{"compound": "K4SrSe2F2", "space_group": "P4/mmm", "system": "uniaxially strained by +2.4% along [001], zero transverse strain", "method": "PBE0@PBE", "calculated smallest direct gap [eV]": 2.983}
{"compound": "TlBiSeTe", "space_group": "R3m", "system": "(0001) in-plane biaxial strain of -3%", "method": "PBEsol", "volume [Å³ per atom]": 30}
{"compound": "K2TaNbO6", "space_group": "P4/mmm", "system": "+0.5% biaxial strain in the (110) plane", "method": "HSE06@PBE", "calculated smallest direct gap [eV]": 3.830}
{"compound": "CdTeMoO6", "space_group": "P-421m", "system": "(001)-plane biaxial strain: +2%, cell clamped out of plane", "method": "PBE+D3(BJ)", "lowest optical phonon at the zone centre (negative if imaginary) [cm⁻¹]": 38.40}
{"compound": "GdLuBr6", "system": "2D sheet", "method": "PW91+U", "net moment [μB per atom]": 0.9}
{"compound": "Mn3Ni3SbP2", "space_group": "P-6", "system": "(0001) in-plane biaxial strain of +1.2%", "method": "MACE-MPA-0 (machine-learned potential)", "volume [Å³ per atom]": 13}
{"compound": "V3WO8", "space_group": "P1", "system": "on the lattice of Hf3WO8", "method": "PBE", "net moment [μB per atom]": 0.4}
{"compound": "LiMg14SbO16", "space_group": "P4/mmm", "system": "(110) in-plane biaxial strain of +0.75%", "method": "PBEsol", "lattice constant a [Å]": 8.568, "lattice constant c [Å]": 4.314, "density [g/cm³]": 3.801, "mean distance to the nearest neighbour [Å]": 2.065, "shortest distance from Sb to its first shell of neighbours [Å]": 2.157, "longest distance from Sb to its first shell of neighbours [Å]": 2.242}